DFT results

A C atom (in C7H10Ru; bonded to 3 C and Ru) of the adsorbed product of the step Si-H* + Ru(EtCp)(dmpd) → Si-Ru(EtCp)* + Hdmpd (dmpd = 2,4-dimethylpentadienyl) on Si(100)-(2×1) with two H atoms per dimer, one at each end (surface coverage 0.85 nm⁻²) was studied in r2SCAN ΔSCF on r2SCAN+rVV10 geometries (remark: not checked against measurements; the product may have lower forms; less sure, as electrons probably drifted into a level that the hole pulls down), where its core-level C 1s binding-energy shift (relative to C bonded to 3 C and Ru in gaseous Ru(EtCp)(dmpd), 1.42, 1.43, 1.50 and 2.23 Å from its heavy neighbours) equals -0.35 eV and its final-state (screening) part of the C 1s shift (relative to C bonded to 3 C and Ru in gaseous Ru(EtCp)(dmpd), 1.42, 1.43, 1.50 and 2.23 Å from its heavy neighbours) equals -1.51 eV. Within r2SCAN ΔSCF on r2SCAN+rVV10 geometries, a C atom (bonded to 3 F and C) of intact adsorbed CF3COOH on dried amorphous SiO2 surface with strained, exposed Si and a free OH density of 1.4 nm⁻² (surface coverage 0.69 nm⁻²) (remark: not checked against measurements; one small patch, and a learned potential made the glass; the surface is metastable, as it has a lower form; at best metastable, as a reacted form is lower; less sure, as electrons probably drifted into a level that the hole pulls down) is found to have a C 1s CLS vs. the C site with 3 F and one C as bonded neighbors in gas-phase CF3COOH of 0.69 eV and a C 1s BE shift due to final-state effects (ref. C bound to 3 F and C in CF3COOH vapour) of -0.78 eV. A C atom (bonded to 3 H and C) of intact adsorbed EtSH on bare m-HfO2(001) surface (surface coverage 0.95 nm⁻²) was studied in HSE06 ΔSCF on r2SCAN+rVV10 geometries (remark: not checked against measurements; the surface is metastable, as it has a lower form; at best metastable, as a reacted form is lower), where its ΔE_B(C 1s) relative to C bonded to 3 H and C in C2H5SH(g) equals -0.14 eV. Within RPBE ΔSCF on r2SCAN+rVV10 geometries, a C atom (bonded to 3 H and Pt; C-Pt 2.11 Å) of intact adsorbed Pt(MeCp)Me3 on bare NiSi(010), in the setting Pnma, whose b is the shortest axis (coverage 0.89 per nm²) (remark: not checked against measurements; the thin slab distorts; the surface is metastable, as it has a lower form; partly dissociated, with a bond stretched by over 18%; at best metastable, as a reacted form is lower; a charge-transfer final state, so the main line may lie higher) is found to have a C 1s binding energy plus the adsorbate-free surface's work function, minus the 1s binding energy of C bonded to 3 H and Pt in gas-phase Pt(MeCp)Me3 of -1.52 eV. Within RPBE ΔSCF on r2SCAN+rVV10 geometries, a C atom (bonded to O and 2 C, and to Mo of the surface) of intact adsorbed hexafluoroacetylacetone (enol) on Mo(110) surface with a 1/2 ML (2×1) oxygen overlayer in threefold sites (surface coverage 0.89 nm⁻²) (remark: not checked against measurements; at best metastable, as a reacted form is lower) is found to have a core-level C 1s binding-energy shift (relative to C bonded to O and 2 C in gaseous Hhfac, 1.31, 1.36 and 1.52 Å from its heavy neighbours, after adding the adsorbate-free surface's work function) of -3.37 eV. A C atom (in CH3Al; bonded to 3 H and Al) of reacted AlMe2Cl (split into CH3Al (on Ru), CH3 (on Ru) and Cl (on Ru)) on clean Ru(0001) (surface coverage 0.99 nm⁻²) was studied in r2SCAN ΔSCF on r2SCAN+rVV10 geometries (remark: not checked against measurements; other products may be lower), where its C 1s core-electron binding energy shift (ΔCEBE) relative to C attached to 3 H and Al in an isolated (CH3)2AlCl molecule, once the adsorbate-free surface's work function is added equals -1.46 eV, its initial-state part of the C 1s shift (relative to C bonded to 3 H and Al in gaseous AlMe2Cl, after adding the adsorbate-free surface's work function) equals 0.56 eV and its final-state (screening) part of the C 1s shift (relative to C bonded to 3 H and Al in gaseous AlMe2Cl, after adding the adsorbate-free surface's work function) equals -2.02 eV. Within PBEsol ΔSCF on r2SCAN+rVV10 geometries, a C atom (bonded to H, 2 C and Ru; one of 4 alike) of intact adsorbed tricarbonyl(1,3-cyclohexadiene)ruthenium on bare Cu(111) (coverage 1.14 per nm²) (remark: not checked against measurements; at best metastable, as a reacted form is lower; a charge-transfer final state, so the main line may lie higher) is found to have a core-level C 1s binding-energy shift (relative to C bonded to H, 2 C and Ru in gaseous Ru(chd)(CO)3, 1.43, 1.51 and 2.22 Å from its heavy neighbours, after adding the adsorbate-free surface's work function) of -0.53 eV. A C atom (in C6H7; bonded to 3 H and C) of reacted Pt(MeCp)Me3 (split into C3H9Pt (on Si and Ti) and C6H7 (on Ti)) on bare C54-TiSi2(001) (coverage 0.64 per nm²) was studied in r2SCAN ΔSCF on r2SCAN+rVV10 geometries (remark: not checked against measurements; the thin slab distorts; the surface is metastable, as it has a lower form; other products may be lower), where its core-level C 1s binding-energy shift (relative to C bonded to 3 H and C in gaseous Pt(MeCp)Me3, after adding the adsorbate-free surface's work function) equals -1.77 eV, its initial-state part of the C 1s shift (relative to C bonded to 3 H and C in gaseous Pt(MeCp)Me3, after adding the adsorbate-free surface's work function) equals 0.19 eV and its final-state (screening) part of the C 1s shift (relative to C bonded to 3 H and C in gaseous Pt(MeCp)Me3, after adding the adsorbate-free surface's work function) equals -1.96 eV. Within RPBE ΔSCF on r2SCAN+rVV10 geometries, a C atom (in C3H8N; bonded to 3 H and N) of the adsorbed product of the step Hf(NEtMe)4 → Hf(NEtMe)3* + NEtMe* on bare TiN(100) (coverage 0.86 per nm²) (remark: not checked against measurements; the product may have lower forms; the hole is probably overscreened in this small cell) is found to have a core-level C 1s binding-energy shift (relative to C bonded to 3 H and N in gaseous Hf(NEtMe)4, after adding the adsorbate-free surface's work function) of -1.85 eV. Within r2SCAN ΔSCF on r2SCAN+rVV10 geometries, a C atom (bonded to 3 H and N; one of 6 alike) of intact adsorbed Al(NMe2)3 on Si3N4(0001) (β phase, NH2: 6.0 nm⁻², NH: 6.0 nm⁻²) (surface coverage 0.67 nm⁻²) (remark: not checked against measurements) is found to have a C 1s XPS chemical shift from C bound to 3 H and one N in gas-phase Al[N(CH3)2]3 of -2.06 eV, an initial-state part of the C 1s shift (relative to C bonded to 3 H and N in gaseous Al(NMe2)3) of -1.14 eV and a final-state (screening) part of the C 1s shift (relative to C bonded to 3 H and N in gaseous Al(NMe2)3) of -0.92 eV. A C atom (bonded to 3 H and Al) of intact adsorbed AlMe2Cl on clean (110)-oriented RuAl surface (surface coverage 1.00 nm⁻²) was studied in PBEsol ΔSCF on r2SCAN+rVV10 geometries (remark: not checked against measurements; at best metastable, as a reacted form is lower), where its C 1s core-electron binding energy shift (ΔCEBE) relative to C attached to 3 H and Al in an isolated (CH3)2AlCl molecule, once the adsorbate-free surface's work function is added equals -2.06 eV. A C atom (in CO; bonded to O, and to 3 Rh of the surface) of reacted Co(CO)3(NO) (split into C2CoNO3 (on Rh) and CO (on Rh)) on clean Rh(111) (surface coverage 1.01 nm⁻²) was studied in PBEsol ΔSCF on r2SCAN+rVV10 geometries (remark: not checked against measurements; other products may be lower), where its C 1s BE shift (adsorbate-free surface WF added, ref. C bound to O and Co in Co(CO)3(NO) gas) equals -3.16 eV. A C atom (bonded to 2 H, N and C; one of 4 alike) of intact adsorbed Hf(NEtMe)4 on Al2O3(0001) (α phase, clean surface) (surface coverage 0.73 nm⁻²) was studied in r2SCAN ΔSCF on r2SCAN+rVV10 geometries (remark: not checked against measurements), where its carbon 1s core-electron binding energy shift (ΔCEBE) from C bonded to 2 H, N and C in gaseous tetrakis(ethylmethylamino)hafnium equals -0.31 eV, its initial-state part of the C 1s shift (relative to C bonded to 2 H, N and C in gaseous Hf(NEtMe)4) equals 0.63 eV and its final-state (screening) part of the C 1s shift (relative to C bonded to 2 H, N and C in gaseous Hf(NEtMe)4) equals -0.94 eV. A C atom (bonded to 3 H and C; one of 3 alike) of intact adsorbed dicobalt hexacarbonyl tert-butylacetylene on Ir(111)-(2×2)-O (θ = 1/4, fcc sites) (surface coverage 0.98 nm⁻²) was studied in r2SCAN ΔSCF on r2SCAN+rVV10 geometries (remark: not checked against measurements; at best metastable, as a reacted form is lower), where its core-level C 1s binding-energy shift (relative to C bonded to 3 H and C in gaseous CCTBA, after adding the adsorbate-free surface's work function) equals -0.92 eV, its initial-state part of the C 1s shift (relative to C bonded to 3 H and C in gaseous CCTBA, after adding the adsorbate-free surface's work function) equals 0.65 eV and its final-state (screening) part of the C 1s shift (relative to C bonded to 3 H and C in gaseous CCTBA, after adding the adsorbate-free surface's work function) equals -1.57 eV. A C atom (in C2H3O2; bonded to 2 O and C) of reacted acetic acid (split into C2H3O2 (on In) and H (on O)) on bare (111) slab of bixbyite-phase In2O3 (surface coverage 0.56 nm⁻²) was studied in r2SCAN ΔSCF on r2SCAN+rVV10 geometries (remark: not checked against measurements; other products may be lower; less sure, as electrons probably drifted into a level that the hole pulls down), where its C 1s CLS vs. the C site with 2 O and one C as bonded neighbors in gas-phase AcOH equals -1.35 eV and its C 1s BE shift due to final-state effects (ref. C bound to 2 O and C in AcOH vapour) equals -2.03 eV. A C atom (bonded to 3 C at 1.57 to 1.58 Å; 0.0 Å from the defect's centre; 1.1 Å into the 4H-SiC from the interface at the Si face (0001) of 4H-SiC) at a C dangling bond (backed by three C, a C on a Si site of the top layer) (charge 0; spin moment 1 μB; 1.1 Å into the 4H-SiC from the interface at the Si face (0001) of 4H-SiC) in a stack of SiO2 on the polar faces of 4H-SiC (model 4) was studied in HSE06 ΔSCF (remark: atoms' shifts narrowly missed their lab check; one small model of the interface; the mean of any spin-split line), where its C 1s core-level shift (CLS) referenced to the average binding energy inside the 4H-SiC with the defect absent equals 2.40 eV. Within PBEsol ΔSCF on r2SCAN geometries, substitutional Si in diamond (C) (charge 0, atom: C with 3 C at 1.52 Å and 1 Si at 1.72 Å, 1.7 Å from the defect) (remark: such values missed their lab check; r2SCAN's shift here is over 100% off that measured for like bonds) is found to have a C 1s core-electron binding energy shift (ΔCEBE) relative to the pristine lattice of -1.14 eV. A C atom (bonded to H, N and 2 C; one of 2 alike) of intact adsorbed SiH3(NiPr2) on clean (110)-oriented NiAl surface (surface coverage 1.08 nm⁻²) was studied in PBEsol ΔSCF on r2SCAN+rVV10 geometries (remark: not checked against measurements; partly dissociated, with a bond stretched by over 18%; the hole is probably overscreened in this small cell), where its core-level C 1s binding-energy shift (relative to C bonded to H, N and 2 C in gaseous SiH3(NiPr2), after adding the adsorbate-free surface's work function) equals -0.90 eV. A C atom (bonded to 3 H and O) of intact adsorbed MeOH on clean p(2×2)-reconstructed Si0.5Ge0.5(100) surface with asymmetric dimers (surface coverage 0.82 nm⁻²) was studied in PBEsol ΔSCF on r2SCAN+rVV10 geometries (remark: not checked against measurements; one random arrangement of the alloy; less sure, as electrons probably drifted into a level that the hole pulls down), where its C 1s core-level shift (CLS) with respect to carbon bonded to 3 H and one O in the free methanol molecule equals -0.63 eV.